{"formula": "NbSi₃C₄", "sg": "P3m1, No. 156", "xc": "MACE-MPA-0 (machine-learned potential)", "lowest optical phonon at the zone centre (negative if imaginary) [cm⁻¹]": 97.18}
{"formula": "HfAuCu₄", "sg": "F-43m, No. 216", "xc": "WC", "lowest optical phonon at the zone centre (negative if imaginary) [cm⁻¹]": 109.5}
{"formula": "PtCoGeSi", "sg": "Pmn2₁, No. 31", "xc": "MACE-MPA-0 (machine-learned potential)", "lowest optical phonon at the zone centre (negative if imaginary) [cm⁻¹]": 65.65}
{"formula": "Zr5Zn", "sg": "P-62m", "xc": "r²SCAN", "lowest optical phonon at the zone centre (negative if imaginary) [cm⁻¹]": 70.72}